At the DFT-HSE06 level, Sb-site Sn (Sn_Sb) in Al3Ti10Sb3 (P-62m) (on 1 of 6 sublattice sites) shows a DOS near EF (about ±0.4 eV) of 0.486 states/eV per atom.
According to LDA (VWN), Te-site Bi (Bi_Te) (next to 2 Ge, 3 In and 1 Sn) in SnIn2GeTe4 (P2/m) (x_Bi = 12.5%) has a DOS near EF (about ±0.4 eV) of 0.451 states/eV per atom.
At the TASK level, the (110) face of GeSi3 (I-42d) (11.6 Å film with H-terminated surfaces) shows an electron affinity χ of 3.15 eV.
At the SCAN+rVV10 level, a neutral Sn vacancy (12-fold site) in ZrV6Sn4 (C2/m) (33-atom cell, from the pure elements) (remark: doubtful: it includes the strain energy of another functional's geometry) shows a defect formation energy of 3.76 eV.
According to DFT-r2SCAN, InZn6SrBa (P3m1) has an average volume per atom of 22.1 Å³/atom.
At the DFT-PBEsol level, the (001) face of AgScSe2 (P2_12_12_1) (d_slab = 13.1 Å) shows a surface formation energy of 0.46 J/m².
At the MACE-MPA-0 (machine-learned potential) level, HfGeN2O (Cc) (remark: without LO-TO splitting) shows an ω_max(Γ) of 685 1/cm.
According to DFT-r2SCAN, a neutral Br vacancy (site 1 of 3) in K2CuBr3 (Pnma) (48-atom cell) has a total spin magnetic moment of the cell of 1 μ_B and a largest local spin magnetic moment μ_spin of 0.177 μ_B.
According to DFT-PBEsol, Rh-site Pd (Pd_Rh) in InCoRhHf (I-4m2) (on 1 of 8 sublattice sites) has a substitution energy E_sub of 0.27 eV.
At the PBEsol+DMFT level, a (100)-oriented film of WTaO4 (~8 Å slab cut parallel to {001} of the tetragonal parent structure, with Nb occupying the outermost Ta sites) shows a max. long-lived d moment (PM state) of 0.114 μ_B, a max. d-shell μ_inst of 1.382 μ_B and a m*/m_band of 1.012.
At the PET-MAD-S 1.6 (machine-learned potential) level, Pt2Pd3Cu (P4/mmm) shows a heat of formation of -0.08 eV per atom.
According to r2SCAN+rVV10, the neutral Mo vacancy (V_Mo) in CrMoTa4 (P4/mmm) (24 atoms per supercell) has a DOS near EF (about ±0.4 eV) of 0.915 states/eV per atom.